| Compound | Space group | System | Functional | Remark | Result |
|---|---|---|---|---|---|
| AgInGeO4 | I-4 | neutral Ge vacancy, 28-atom cell | PBEsol | doubtful: the moment doesn't fit the electron count, so bands are partly filled on this k-mesh | net spin magnetisation per cell 1.644 μ_B; maximum local spin moment 0.162 μ_B |
| tetragonal La3Y12Sc | P4/mmm | neutral Sc_La (site 2 of 2), 32-atom cell | r2SCAN | - | density of electronic states g(E) within roughly 0.4 eV on either side of the Fermi level 1.622 states/eV per atom |
| β-LiFePO4 | - | neutral V_Fe, 28-atom cell | r²SCAN+rVV10 | - | net spin magnetisation per cell 14 μ_B; maximum local spin moment 4.027 μ_B |
| rhombohedral Sc4IrCu2In | R-3m | neutral V_In, 32-atom cell, from the pure elements | HSE06 | doubtful: it includes the strain energy of another functional's geometry | formation energy E_f 1.82 eV |